## a-InZnO (In:Zn = 2:1), In atom (bonded to 6 O at 2.07 to 2.38 Å) (the higher in coupling of 2 such), sample 7, generated by quenching, no defect introduced
r2SCAN meta-GGA results
remark: such values missed their lab check, which had only other elements; a learned potential made the glass; the sign means little, as η is near 1
¹¹⁵In nuclear quadrupole coupling constant (C_Q): 247 MHz
asymmetry parameter η of the electric field gradient tensor: 0.97

## a-InGaZnO (In:Ga:Zn = 10:1:1), In atom (neighbours O at 2.13, 2.15, 2.16 and 2.17 Å; H at 1.86 Å; nearest metal In at 3.30 Å; 1.86 Å from the defect) at an O vacancy holding one H (charge -1; as H on metal; the missing O was bonded to 4 In; nearest metals In at 2.0 Å, In at 2.4 Å, Zn at 2.6 Å, In at 2.8 Å and In at 2.8 Å)
r2SCAN meta-GGA results
remark: such values missed their lab check, which had only other elements; a learned potential made the glass; it may ionize in a larger cell; metals trap two of the electrons, and in HSE06 such forms are almost never as stable as charge +1; includes a lasting rearrangement of the glass
¹¹⁵In nuclear quadrupole coupling constant (C_Q): 269 MHz
asymmetry parameter η of the electric field gradient tensor: 0.34

## a-InGaO (In:Ga = 3:1), In atom (bonded to 6 O; 3.96 Å from the defect) at interstitial H (charge -1; as H on metal; nearest metals Ga at 1.7 Å, In at 2.0 Å, Ga at 2.6 Å, In at 3.6 Å and Ga at 3.7 Å)
LAK on r2SCAN geometries results
remark: such values missed their lab check, which had only other elements; a learned potential made the glass; usually not the lowest form at this charge
¹¹⁵In nuclear quadrupole coupling constant (C_Q): -170 MHz

## a-InGaZnO (In:Ga:Zn = 1:2:1), In atom (bonded to 4 O; to 5 O without the defect; 2.88 Å from the defect) at an O vacancy (charge +2; the missing O was bonded to 1 In, 1 Ga and 1 Zn; nearest metals Zn at 2.4 Å, Ga at 2.8 Å, In at 2.9 Å, Ga at 3.1 Å and Ga at 3.2 Å)
LAK on r2SCAN geometries results
remark: such values missed their lab check, which had only other elements; a learned potential made the glass; the sign means little, as η is near 1
¹¹⁵In nuclear quadrupole coupling constant (C_Q): -190 MHz

## a-InGaZnO (In:Ga:Zn = 3:2:1), In atom (bonded to 6 O at 2.10 to 2.57 Å), sample 8, generated by quenching, no defect introduced
HSE06 on r2SCAN geometries results
remark: such values missed their lab check, which had only other elements; a learned potential made the glass
¹¹⁵In nuclear quadrupole coupling constant (C_Q): 272 MHz

## a-InGaZnO (In:Ga:Zn = 5:1:6), In atom (bonded to 6 O at 2.09 to 2.30 Å), sample 7, generated by quenching, no defect introduced
HSE06 on r2SCAN geometries results
remark: such values missed their lab check, which had only other elements; a learned potential made the glass
¹¹⁵In nuclear quadrupole coupling constant (C_Q): -176 MHz

## a-InGaZnO (In:Ga:Zn = 5:1:3), In atom (bonded to 5 O and 1 H; to 6 O without the defect; 2.24 Å from the defect) at an O vacancy holding one H (charge +1; as H on metal; the missing O was bonded to 3 In and 1 Zn; nearest metals Zn at 1.9 Å, In at 2.1 Å, In at 2.2 Å, In at 2.8 Å and Zn at 3.0 Å)
HSE06 on r2SCAN geometries results
remark: such values missed their lab check, which had only other elements; a learned potential made the glass
¹¹⁵In nuclear quadrupole coupling constant (C_Q): 167 MHz

## a-InGaO (In:Ga = 1:2), In atom (bonded to 5 O at 2.07 to 2.27 Å), sample 7, generated by quenching, no defect introduced
r2SCAN meta-GGA results
remark: such values missed their lab check, which had only other elements; a learned potential made the glass
¹¹⁵In nuclear quadrupole coupling constant (C_Q): 302 MHz
asymmetry parameter η of the electric field gradient tensor: 0.28

## a-InGaO (In:Ga = 2:1), In atom (bonded to 6 O; 2.76 Å from the defect) at interstitial H (charge +1; as a hydroxyl; nearest metals In at 2.6 Å, Ga at 2.6 Å, In at 2.7 Å, In at 2.8 Å and In at 3.5 Å)
LAK on r2SCAN geometries results
remark: such values missed their lab check, which had only other elements; a learned potential made the glass
¹¹⁵In nuclear quadrupole coupling constant (C_Q): 190 MHz

## a-InGaZnO (In:Ga:Zn = 3:1:1), In atom (bonded to 6 O; 2.70 Å from the defect) at an O vacancy with one H 2.2 Å away (charge -1; as H on metal; the missing O was bonded to 4 In; the metals nearest to the vacant site are In at 1.8 Å, In at 2.0 Å, In at 2.4 Å, In at 2.6 Å and In at 3.7 Å)
LAK on r2SCAN geometries results
remark: such values missed their lab check, which had only other elements; a learned potential made the glass; it may ionize in a larger cell; metals trap two of the electrons, and in HSE06 such forms are almost never as stable as charge +1
¹¹⁵In nuclear quadrupole coupling constant (C_Q): 187 MHz

## In2O3 in the amorphous state, In atom (bonded to 5 O; to 6 O without the defect; 3.70 Å from the defect) at interstitial H (charge +1; as a hydroxyl; nearest metals In at 2.6 Å, In at 2.7 Å, In at 2.7 Å, In at 2.9 Å and In at 2.9 Å)
r2SCAN meta-GGA results
remark: such values missed their lab check, which had only other elements; a learned potential made the glass
¹¹⁵In nuclear quadrupole coupling constant (C_Q): -155 MHz
asymmetry parameter η of the electric field gradient tensor: 0.51

## a-InGaZnO (In:Ga:Zn = 2:1:3), In atom (bonded to 6 O; 3.84 Å from the defect) at interstitial H (charge +1; as a hydroxyl; nearest metals In at 2.5 Å, Zn at 2.6 Å, In at 2.6 Å, Zn at 2.7 Å and Zn at 2.8 Å)
HSE06 on r2SCAN geometries results
remark: such values missed their lab check, which had only other elements; a learned potential made the glass
¹¹⁵In nuclear quadrupole coupling constant (C_Q): 195 MHz

## a-InZnO (In:Zn = 1:2), In atom (bonded to 4 O and 1 H; to 5 O without the defect; 1.83 Å from the defect) at interstitial H (charge -1; as H on metal; nearest metals Zn at 1.6 Å, In at 1.8 Å, Zn at 2.3 Å, Zn at 3.3 Å and In at 3.4 Å)
LAK on r2SCAN geometries results
remark: such values missed their lab check, which had only other elements; a learned potential made the glass; usually not the lowest form at this charge
¹¹⁵In nuclear quadrupole coupling constant (C_Q): -196 MHz

## a-InGaO (In:Ga = 1:1), In atom (bonded to 6 O at 2.07 to 2.36 Å), sample 8, generated by quenching, no defect introduced
HSE06 on r2SCAN geometries results
remark: such values missed their lab check, which had only other elements; a learned potential made the glass
¹¹⁵In nuclear quadrupole coupling constant (C_Q): 187 MHz

## a-InZnO (In:Zn = 5:1), In atom (bonded to 5 O; 2.43 Å from the defect) at an O vacancy with one H 3.7 Å away (charge -1; as H on metal; the missing O was bonded to 3 In; the metals nearest to the vacant site are In at 1.9 Å, In at 2.0 Å, In at 2.4 Å, In at 2.7 Å and Zn at 4.0 Å)
LAK on r2SCAN geometries results
remark: such values missed their lab check, which had only other elements; a learned potential made the glass; the structure isn't a minimum in HSE06; it may ionize in a larger cell; metals trap two of the electrons, and in HSE06 such forms are almost never as stable as charge +1
¹¹⁵In nuclear quadrupole coupling constant (C_Q): 255 MHz

## InGaZnO4 in the amorphous state, In atom (bonded to 5 O; 3.58 Å from the defect) at an O vacancy holding one H (charge -1; as H on metal; the missing O was bonded to 3 In and 1 Zn; nearest metals In at 1.7 Å, Zn at 1.7 Å, In at 2.1 Å, In at 2.5 Å and Ga at 3.6 Å)
LAK on r2SCAN geometries results
remark: such values missed their lab check, which had only other elements; a learned potential made the glass; it may ionize in a larger cell; metals trap two of the electrons, and in HSE06 such forms are almost never as stable as charge +1
¹¹⁵In nuclear quadrupole coupling constant (C_Q): 218 MHz